Computed values

Calculations on a thin (11-20)-oriented layer of BaMgAu2 (with a thickness of about 14 Å, orientation given in the ordered crystal's own axes) with DFT-LDA yield a work function Φ of 2.83 eV. Calculations on a neutral native H interstitial (H_i) in Rb2KCoH6 (Fm-3m, No. 225) (40-atom host supercell, chemical potentials taken from the elemental phases) with DFT-LDA (remark: doubtful: it includes the strain energy of another functional's geometry) yield a formation enthalpy of 0.71 eV. With r2SCAN meta-GGA, we obtain for Ba7GaBi2O2 (I4/mmm) a mean density of states in a window of roughly ±0.4 eV centred on EF of 0.458 states/eV per atom. With r2SCAN meta-GGA, we obtain for Ir replacing Pt (Ir_Pt) (next to 3 Ag and 9 Pt) in Pt3Ag2 (P-3m1, No. 164) (substitution level 1/21) a unit cell dimension a of 2.768 Å, a c-axis length of 11.95 Å, an average distance from the dopant site to its 12 nearest neighbors of 2.810 Å and a per-atom volume change ΔV/V0 of -0.143 %.